Simulation summary

rhombohedral LiInO2 in R-3m, #166 was studied in PBEsol+D3 (remark: without LO-TO splitting), where its maximum zone-center phonon frequency (no LO-TO splitting) equals 488 cm-1.